DFT results

Bi₂La₄N (space group I4/mmm, No. 139); r²SCAN+rVV10; mean Bader charge on lanthanum atoms 1.34 e; mean Bader charge on bismuth atoms -1.78 e; mean Bader charge on nitrogen atoms -1.82 e
As₃SnTe₄Y₈ (space group R3̄m, No. 166); r²SCAN+rVV10; calculated bandgap energy 0.00 eV
B₂IrRu (space group P6̄m2, No. 187); r²SCAN; real part ε_1 of the complex permittivity for 633 nm light 6.5; ε_2 at 633 nm 12
Ti3IrGa2 (space group C2/c); r²SCAN; average atomic basin volume of titanium from Bader analysis 10.9 Å3; average atomic basin volume of iridium from Bader analysis 23.1 Å3; average atomic basin volume of gallium from Bader analysis 18.3 Å3
MgPd3Au2 (space group Cmmm); r²SCAN; intraband plasma frequency 5.38 eV; rms band velocity at the Fermi level 8.35 ×10⁵ m/s; product of electrical resistivity ρ and carrier mean free path λ 14.8 ×10⁻¹⁶ Ω m²; ħω_p,min 5.10 eV; max. plasma freq. 5.75 eV; product of bulk resistivity and mean free path (ρ_0λ) along the optimal axis 13.1 ×10⁻¹⁶ Ω m²
Si₄Sr₃ (space group Immm, No. 71); r²SCAN; Sr 4d contribution to N(E_F) in states per eV per Sr atom 0.63; Si 3p contribution to N(E_F) in states per eV per Si atom 0.29
S₅SbSc₆ (space group C2/m, No. 12); r²SCAN; optical absorption per unit volume of a small spherical particle in water between 400 and 700 nm 25 μm²/μm³; optical absorption per unit volume of a small spherical particle in water between 700 and 1350 nm 13 μm²/μm³
BiGa₅ (space group Cmmm, No. 65); r²SCAN; unscreened intraband plasma energy 9.06 eV; lowest of the three principal unscreened plasma energies 8.63 eV; energy of the lowest-lying plasmon 13.55 eV; localised surface plasmon Q factor (−ε_1/ε_2) for 633 nm light 1.6; solar energy absorption of an opaque layer 14 %; luminous transmittance of a 10 nm thick film 12 %
CrN₂Sc (space group R3̄m, No. 166); r²SCAN; Sc 3d orbital occupancy per atom 1.5; occupied Sc 3d band center relative to the valence band maximum -3.67 eV; Cr 3d orbital occupancy per atom 4.3; occupied Cr 3d band center relative to the valence band maximum -2.53 eV; N 2p orbital occupancy per atom 4.3; occupied N 2p band center relative to the valence band maximum -3.75 eV
P3-type NaS₂V; r²SCAN; bulk elastic modulus 61 GPa
CaPd7Bi2 (space group I4/mmm); r²SCAN; absorptive part of the interband relative permittivity at 0.5 eV 47; absorptive part of the interband relative permittivity at 0.75 eV 61; absorptive part of the interband relative permittivity at 1 eV 40; absorptive part of the interband relative permittivity at 1.25 eV 29; absorptive part of the interband relative permittivity at 1.5 eV 21; absorptive part of the interband relative permittivity at 2 eV 23
Ba₂CrInTe₅ (space group Cmc2₁, No. 36); r²SCAN+rVV10; electron effective mass 0.75 m_0
AgCrO₈P₂ (space group P1̄, No. 2); HSE06; calculated bandgap energy 1.55 eV
Ca₂GeSi₂ (space group C2/m, No. 12); r²SCAN; absorptive part of the interband relative permittivity at 0.5 eV 37; absorptive part of the interband relative permittivity at 0.75 eV 20; absorptive part of the interband relative permittivity at 1 eV 19; absorptive part of the interband relative permittivity at 1.25 eV 20; absorptive part of the interband relative permittivity at 1.5 eV 16; absorptive part of the interband relative permittivity at 2 eV 12
Cr₂ScTe₄ (space group C2/m, No. 12); r²SCAN+rVV10; magnetic moment per atom 1.00 μB per atom
Al₃SrZn₂ (space group P6/mmm, No. 191); r²SCAN; Sr 4d contribution to N(E_F) in states per eV per Sr atom 0.46; Zn 3d contribution to N(E_F) in states per eV per Zn atom 0.015; Al 3p contribution to N(E_F) in states per eV per Al atom 0.34